Computed values

[PBEsol] CaAuCd3 [I4mm] (remark: without LO-TO splitting): ω_max(Γ) = 161 cm^-1
[PBEsol] CoNi12Ag3 [P4/mmm] (remark: without LO-TO splitting): ω_max(Γ) = 282 cm^-1
[PBEsol] Sr2TiPbO6 [R-3] (remark: without LO-TO splitting): ω_max(Γ) = 724 cm^-1
[PET-OMat-S (machine-learned potential)] Mn5Fe2Ni3 [P4/mmm] (remark: without LO-TO splitting): ω_max(Γ) = 265 cm^-1
[PET-OMat-S (machine-learned potential)] Mo2Mn3Al [Cmmm] (remark: without LO-TO splitting): ω_max(Γ) = 382 cm^-1
[r2SCAN] Pt4NiCd [P4/mmm] (remark: without LO-TO splitting): ω_max(Γ) = 241 cm^-1
[PBEsol] LiCa2AgP2 [P-6m2] (remark: without LO-TO splitting): ω_max(Γ) = 453 cm^-1
[PBEsol] Ca2BiTaO6 [Fm-3m] (remark: without LO-TO splitting): ω_max(Γ) = 855 cm^-1